HfTiGe (space group P-62m), (10-10) facet, 12.1 Å thick film | PBEsol | surface energy σ: 2.5 J/m2
La2AgCu (space group Pmc2_1), (110) facet, 11.0 Å thick film | BEEF-vdW | DOS within ~0.2 eV of EF: 1.170 states/eV per atom
NbMoWSSe5 (space group Cm) | GFN1-xTB (tight binding) | DOS within ~0.4 eV of EF: 0.526 states/eV per atom | E_mix (ref. NbMo2SSe5 and NbW2SSe5, both Cm): -11.03 meV per atom
Nb4MoS10 (space group R3m), neutral Nb vacancy (V_{Nb}) (site 4 of 4), pure-element reservoirs, 45-atom supercell | vdW-DF3-opt1 (remark: doubtful: it includes the strain energy of another functional's geometry) | ΔEf: 5.5 eV
Li2AlBS4 (space group I-4) | r2SCAN | cell parameter a: 5.476 Å | unit-cell edge length c: 9.263 Å
V2Pt3Pd (space group Cmmm), (100) facet, 7.7 Å thick film | PBEsol | mean distance to the closest neighbouring atom: 2.548 Å | vertical distance between the film's topmost and bottommost nuclei: 5.832 Å | shortest interatomic distance: 2.386 Å
Pt2GeBi (space group Pbcm), (100) facet, 7.8 Å thick film | SG4 (remark: doubtful: it includes the strain energy of another functional's geometry) | surface energy σ: 0.6 J/m2
LiZrSe2, (11-20) film, about 11 Å thick, with Te for the outermost Se | PBEsol | mean distance to the closest neighbouring atom: 2.621 Å | thickness between the outermost atoms: 10.11 Å | distance from a substituted site to the nearest host atom in the film: 2.737 Å